DFT results

According to r²SCAN, P4 Rh6 Sc1 in P-6 has a cell volume per atom of 14.0 Å3/atom.

According to isotropic Eliashberg theory in r2SCAN, LuPtAl in P-62m has an isotropic Eliashberg T_c of 0.2 K.

At the Boltzmann equation in r2SCAN+rVV10 level, Be1 Cd1 S2 in Pna21 shows a Wigner coherence term as a fraction of the total lattice thermal conductivity at room temperature (r2SCAN, Boltzmann transport) of 1.89 %, a ratio of maximum to minimum directional lattice thermal conductivity at room temperature from the Boltzmann transport equation with the r2SCAN functional of 1.16, a smallest eigenvalue of the κ_L tensor at room temperature (r2SCAN-BTE) of 7.41 W/mK, an average relative linewidth ⟨Γ/ω⟩ at room temperature from the r2SCAN phonon Boltzmann equation of 1.12 % and a r2SCAN BTE lattice thermal conductivity at room temperature, averaged over x, y and z of 7.85 W/mK.

According to r²SCAN, Ge1 Hf1 O4 in I41/amd has a mass density of 7.52 g/cm3, a ΔE vs. competing phases of 20 meV/atom and a cohesive energy of 6.41 eV per atom.